Compound & Space group & System & Theory & Remark & Result \\
\hline
LiTaOsSn & F-43m & - & r2SCAN shifted to the HSE06 gap + spin-orbit coupling & - & refractive index in the long-wavelength limit 4.25; ε_inf 18.1; n at 589 nm 5.71; photon energy hν at the 1 per micron onset of direct absorption 1.88 eV; calculated optical absorption onset relative to Eg 0.74 eV; photon energy hν at the 10 per micron onset of direct absorption 1.90 eV \\
Ti5MoGa2 & P-4m2, #115 & - & r2SCAN & - & imaginary part of the interband dielectric function at 0.5 eV 94; imaginary part of the interband dielectric function at 0.75 eV 59; imaginary part of the interband dielectric function at 1 eV 44; imaginary part of the interband dielectric function at 1.25 eV 35; imaginary part of the interband dielectric function at 1.5 eV 27; imaginary part of the interband dielectric function at 2 eV 24 \\
PaCu4Ag & F-43m, #216 & - & r2SCAN & - & density-of-states mass of conduction electrons 33 m_e; effective density of states in the conduction band at 300 K 4.8e+21 per cm³; energy distance from the lowest conduction band to the next 0.00 eV; effective mass of holes 0.97 m_e; m*_DOS,h 3.3 m_e; effective density of states at the valence band edge at 300 K 1.5e+20 per cm³ \\
Mg2Rh5SnP2 & P4/mbm, #127 & Sn-119 Mossbauer data & r2SCAN & - & Sn isomer shift relative to CaSnO3 or SnO2 1.45 mm/s; quadrupole splitting ΔEQ of Sn -0.08 mm/s; electric field gradient (EFG) Vzz at tin nuclei 1.00 ×10²¹ V/m²; tin electric field gradient (EFG) asymmetry parameter 0.00 \\
RhI2Cl & C2/m, #12 & - & r2SCAN+rVV10 & - & in-plane electron effective mass 1.2 m_e; density-of-states mass of conduction electrons 1.7 m_e; effective density of states in the conduction band at 300 K 5.8e+19 per cm³; energy distance from the lowest conduction band to the next 0.18 eV; effective mass of holes 2.2 m_e; mh* (∥ layers) 2.0 m_e \\
RbMgInP2 & C2/m, #12 & - & r2SCAN+rVV10 shifted to the HSE06 gap & - & calculated optical absorption onset relative to Eg 0.06 eV; photon energy hν at the 10 per micron onset of direct absorption 2.98 eV; direct contribution to the absorption coefficient at 589 nm 3.8 per μm; η_max of an ideal 0.5 μm thick solar cell (direct transitions only) 24.7 % \\
AgSbSe2 & I41/amd, #141 & - & r2SCAN & - & DOS at EF with SOC 0.11 per eV per atom \\
Ca3Ag6In5 & Immm, #71 & - & r2SCAN & - & imaginary part of the interband dielectric function at 0.5 eV 101; imaginary part of the interband dielectric function at 0.75 eV 59; imaginary part of the interband dielectric function at 1 eV 38; imaginary part of the interband dielectric function at 1.25 eV 29; imaginary part of the interband dielectric function at 1.5 eV 19; imaginary part of the interband dielectric function at 2 eV 15 \\
Na2(O2)Cl & C2/m, #12 & - & r2SCAN & - & electric field gradient (EFG) Vzz at sodium nuclei -0.56 ×10²¹ V/m²; sodium electric field gradient (EFG) asymmetry parameter 0.95; magnitude of CQ(Na) 1.40 MHz; highest zero-field quadrupole resonance frequency of the Na nuclei 0.796 MHz; electric field gradient (EFG) Vzz at chlorine nuclei 0.70 ×10²¹ V/m²; chlorine electric field gradient (EFG) asymmetry parameter 0.37 \\
La4Pd & I4/m, #87 & - & r2SCAN & - & Drude plasma frequency 2.94 eV; √⟨v_F²⟩ 3.33 ×10⁵ m/s; λ × ρ0 20.0 ×10⁻¹⁶ Ω m²; minimum plasma frequency 2.92 eV; largest principal plasma frequency 2.94 eV; resistivity × MFP along the best axis 19.5 ×10⁻¹⁶ Ω m² \\
LaTmS3 & P21/m, #11 & - & r2SCAN & - & second-order elastic constant C44 47.3 GPa; second-order elastic constant C55 30.7 GPa; second-order elastic constant C66 38.8 GPa; second-order elastic constant C15 -5.3 GPa; second-order elastic constant C25 -4.1 GPa; second-order elastic constant C35 1.9 GPa \\
BaAg2MnV2O8 & P-3 & - & r2SCAN+U shifted to the HSE06 gap & - & ordinary-ray index of refraction at a wavelength of 589 nm 2.23; n (E ∥ c, λ = 589 nm) 2.24 \\
Sr2Co4GaSi3 & P4mm, #99 & - & r2SCAN & metallic, and in good metals electrons carry most of the heat & bulk modulus divided by modulus of rigidity 1.30; longitudinal sound velocity 5.35 km s⁻¹; transverse speed of sound 3.30 km s⁻¹; mean sound speed 3.64 km s⁻¹; Debye temperature TD 423 K; lower limit of lattice thermal conductivity 1.0 W m⁻¹ K⁻¹ \\
Ta5FeRu6 & Immm, #71 & - & r2SCAN & - & DOS at EF with SOC 0.43 per eV per atom; cohesive energy Ec including the spin-orbit interaction 6.93 eV atom⁻¹ \\
ScNi2RuC & P4/mmm, #123 & - & r2SCAN & - & electric field gradient (EFG) Vzz at carbon nuclei -0.78 ×10²¹ V/m²; carbon electric field gradient (EFG) asymmetry parameter 0.00 \\
Ti11Co4In9 & Cmmm, #65 & - & r2SCAN & - & DOS at EF 0.42 per eV per atom \\
Sb2O5 & Pbam, #55 & - & r2SCAN & - & 5s orbital population per Sb atom (occupied states) 0.6; normalized first moment of the occupied Sb 5s projected density of states about the VBM -9.17 eV; 5p orbital population per Sb atom (occupied states) 1.1; normalized first moment of the occupied Sb 5p projected density of states about the VBM -5.59 eV; 2p orbital population per O atom (occupied states) 5.1; normalized first moment of the occupied O 2p projected density of states about the VBM -2.93 eV \\
VWAl & P3m1 & - & r2SCAN & - & calculated Eg 0.00 eV \\
C8H8N2O4 & P-1 & - & r2SCAN+rVV10 & - & distance to the convex hull 344 meV atom⁻¹; cohesive energy 4.88 eV atom⁻¹; crystal density 1.64 g/cm³ \\
V5CrMn6 & Immm, #71 & - & r2SCAN & - & total magnetic moment per atom 0.12 μ_B/atom \\
SrMgCu2Ge2 & P-3m1 & - & r2SCAN & - & Drude plasma frequency 4.70 eV; √⟨v_F²⟩ 6.38 ×10⁵ m/s; λ × ρ0 14.8 ×10⁻¹⁶ Ω m²; minimum plasma frequency 4.02 eV; largest principal plasma frequency 5.00 eV; resistivity × MFP along the best axis 13.4 ×10⁻¹⁶ Ω m² \\
Y4AgBiS8 & R3m, #160 & - & r2SCAN+rVV10 shifted to the HSE06 gap & - & photon energy hν at the 1 per micron onset of direct absorption 2.99 eV; calculated optical absorption onset relative to Eg 0.20 eV; photon energy hν at the 10 per micron onset of direct absorption 3.37 eV; direct contribution to the absorption coefficient at 589 nm 0.00 per μm; η_max of an ideal 0.5 μm thick solar cell (direct transitions only) 4.5 % \\
Y3Mg3CuZn2 & P-62m, #189 & - & r2SCAN & - & average Bader volume of Y 18.7 Å3; average Bader volume of Mg 9.4 Å3; average Bader volume of Cu 40.9 Å3; average Bader volume of Zn 37.3 Å3 \\
Pr6Ti2O6S7 & P21/m, #11 & - & r2SCAN & - & CBM effective mass 1.00 m_e \\